First-principles data

We ran r2SCAN on HSE06 geometries on the N-W pair (N_O–W_Hf) in HfZrO₄ (Pc) (polar orthorhombic phase, Hf and Zr in alternate (001) planes, charge 0, spin 1/2, on the O site with 2 Hf and 1 Zr at a mean 2.11 Å, about C1 symmetry, nucleus: Zr with 7 O at 2.04 to 2.28 Å, 3.4 Å from the atom with the most spin) and found that its net spin on the atom (in its Voronoi cell) is 0.009 electrons. We ran r2SCAN on HSE06 geometries on Hg on Sn's site in rutile SnO2 (P42/mnm) (charge -1, spin 1/2, about C2h symmetry, nucleus: Sn with 6 O at 2.03 to 2.08 Å, 3.74 Å from the atom with the most spin, mean of 4 alike) and found that its net spin on the atom (in its Voronoi cell) is 0.001 electrons. When interstitial Fe in zinc-blende GaAs (F-43m) (charge +2, spin 2, about C3v symmetry, nucleus: Ga with 4 As at 2.43 to 2.52 Å and 1 Fe at 3.00 Å, 3.0 Å from the atom with the most spin, mean of 3 alike) is calculated with hybrid DFT (HSE06), the net spin on the atom (in its Voronoi cell) is -0.003 electrons, the net s spin on the atom (in its PAW sphere) is 0.001 electrons, the net p spin on the atom (in its PAW sphere) is -0.008 electrons and the net d spin on the atom (in its PAW sphere) is 0.004 electrons. When a Be substitutional (Be_C) in cubic diamond (C) (charge 0, spin 1, about Cs symmetry, nucleus: C with 4 C at 1.50 to 1.55 Å, 1.5 Å from the atom with the most spin, mean of 2 alike, the lower in isotropic coupling's size of 2 such) is calculated with r2SCAN on HSE06 geometries, the net spin on the atom (in its Voronoi cell) is 0.014 electrons. We ran r2SCAN on HSE06 geometries on Pd on Ga's site in zinc-blende GaP (F-43m) (charge 0, spin 3/2, about Td symmetry, nucleus: Ga with 4 P at 2.36 Å, 6.67 Å from the atom with the most spin, mean of 12 alike) (remark: the ground state is unsure) and found that its net spin on the atom (in its Voronoi cell) is -0.001 electrons. We ran hybrid DFT (HSE06) on Ir on Zr's site in monoclinic ZrO2 (P21/c) (charge -2, spin 1/2, about C1 symmetry, nucleus: Zr with 7 O at 2.03 to 2.29 Å, 3.81 Å from the atom with the most spin) (remark: this charge is never the stable one) and found that its net spin on the atom (in its Voronoi cell) is 0.004 electrons and its net d spin on the atom (in its PAW sphere) is 0.003 electrons. We ran PBEsol on HSE06 geometries on the Hf-P pair (Hf_Si–P_Si) in β-Si₃N₄ (P6₃/m) (charge 0, spin 1/2, about C1 symmetry, nucleus: Si with 4 N at 1.68 to 1.76 Å, 2.93 Å from the atom with the most spin) (remark: this charge is never the stable one) and found that its net spin on the atom (in its Voronoi cell) is 0.070 electrons. When the P-vacancy pair (P_Si–V_Zr) in zircon (ZrSiO₄) (charge 0, spin 1/2, about C1 symmetry, nucleus: P with 4 O at 1.50 to 1.57 Å, part of the defect, 3.28 Å from the atom with the most spin) is calculated with PBEsol on HSE06 geometries (remark: this charge is never the stable one), the net spin on the atom (in its Voronoi cell) is -0.001 electrons. We ran r2SCAN on HSE06 geometries on the Pt-Se pair (Pt_Si–Se_Si) in diamond cubic Si (charge 0, spin 1, about C3v symmetry, nucleus: Si with 4 Si at 2.36 Å, 3.81 Å from the atom with the most spin, mean of 6 alike) (remark: the ground state is unsure; sensitive to the k-mesh) and found that its net spin on the atom (in its Voronoi cell) is 0.045 electrons. When Tc incorporated on the Ge sublattice (Tc_Ge) in rutile GeO₂ (charge -1, spin 1, about D2h symmetry, nucleus: Tc with 6 O at 2.00 to 2.01 Å, part of the defect and with the most spin) is calculated with DD-PBE0 on HSE06 geometries, the net spin on the atom (in its Voronoi cell) is 1.625 electrons. We ran r2SCAN on HSE06 geometries on the Fe-P pair (Fe_Ga–P_N) in wurtzite GaN (charge +1, spin 2, about C3v symmetry, nucleus: P with 1 Fe at 2.22 Å and 3 Ga at 2.26 Å, part of the defect, 2.22 Å from the atom with the most spin) (remark: may be spin-contaminated) and found that its net spin on the atom (in its Voronoi cell) is -0.125 electrons. We ran r2SCAN on HSE06 geometries on the Mg-Si pair (Mg_Si–Si_C) in 4H-SiC (4H polytype, charge +3, spin 1/2, on the quasi-cubic site of C and the quasi-cubic site of Si, about Cs symmetry, nucleus: Si with 4 C at 1.82 to 1.97 Å, 1 Mg at 2.39 Å and 3 Si at 2.45 to 2.49 Å, part of the defect, 4.29 Å from the atom with the most spin) and found that its net spin on the atom (in its Voronoi cell) is 0.000 electrons. When F on O's site next to interstitial H in HfO2 (Pca21) (charge -1, spin 1/2, on the O site with 3 Hf at a mean 2.10 Å, about C1 symmetry, nucleus: Hf with 1 H at 1.98 Å, 6 O at 2.07 to 2.58 Å and 1 F at 2.54 Å, with the most spin) is calculated with r2SCAN on HSE06 geometries (remark: this charge is never the stable one; the electron may be partly the host's own), the net spin on the atom (in its Voronoi cell) is 0.262 electrons. When the Sc-Ti pair (Sc_Al–Ti_Al) in 2H-AlN (charge 0, spin 1/2, about Cs symmetry, nucleus: Al with 4 N at 1.88 to 1.91 Å, 2.98 Å from the atom with the most spin, mean of 2 alike) is calculated with r2SCAN on HSE06 geometries, the net spin on the atom (in its Voronoi cell) is 0.003 electrons. We ran r2SCAN on HSE06 geometries on the Ga-Ti pair (Ga_Mg–Ti_Mg) in cubic MgO (Fm-3m) (charge -1, spin 1, about C2v symmetry, nucleus: Ti with 6 O at 2.16 to 2.28 Å, part of the defect and with the most spin) and found that its net spin on the atom (in its Voronoi cell) is 1.683 electrons. We ran DD-PBE0 on HSE06 geometries on the As-Ga pair (As_Si–Ga_Si) in alpha-quartz SiO₂ (P3₂21) (charge +1, spin 1/2, about C1 symmetry, nucleus: Ga with 4 O at 1.75 to 1.94 Å, part of the defect, 1.94 Å from the atom with the most spin) (remark: HSE06, which gave the structure, may spread the hole too far) and found that its net spin on the atom (in its Voronoi cell) is -0.006 electrons. When the La-vacancy pair (La_Hf–V_O) in hafnon (HfSiO₄) (charge 0, spin 1/2, about Cs symmetry, nucleus: Hf with 8 O at 2.09 to 2.27 Å, 3.62 Å from the atom with the most spin) is calculated with r2SCAN on HSE06 geometries (remark: this charge is never the stable one), the net spin on the atom (in its Voronoi cell) is 0.010 electrons. We ran DD-PBE0 on HSE06 geometries on Cu incorporated on the La sublattice (Cu_La) in A-type La₂O₃ (charge -1, spin 1/2, about Cs symmetry, nucleus: La with 7 O at 2.33 to 2.95 Å, 4.01 Å from the atom with the most spin) and found that its net spin on the atom (in its Voronoi cell) is 0.003 electrons. We ran DD-PBE0 on HSE06 geometries on the F-Hf pair (F_O–Hf_Y) in cubic Y₂O₃ (Ia-3) (charge -2, spin 1, on the Y site with 6 O at a mean 2.28 Å, about C1 symmetry, nucleus: Y with 6 O at 2.28 to 2.35 Å, 3.75 Å from the atom with the most spin) and found that its net spin on the atom (in its Voronoi cell) is 0.165 electrons. We ran PBEsol on HSE06 geometries on the N-S pair (N_O–S_O) in beta-Ga₂O₃ (charge 0, spin 1/2, on the O site with 3 Ga at a mean 1.91 Å and the O site with 3 Ga at a mean 1.87 Å, about C1 symmetry, nucleus: Ga with 4 O at 1.83 to 1.86 Å, 3.29 Å from the atom with the most spin) (remark: this charge is never the stable one) and found that its net spin on the atom (in its Voronoi cell) is -0.001 electrons. We ran DD-PBE0 on HSE06 geometries on Ni incorporated on the Ti sublattice (Ni_Ti) in anatase TiO₂ (charge -2, spin 1, about D2d symmetry, nucleus: Ni with 6 O at 2.01 to 2.09 Å, part of the defect and with the most spin) and found that its net spin on the atom (in its Voronoi cell) is 1.692 electrons.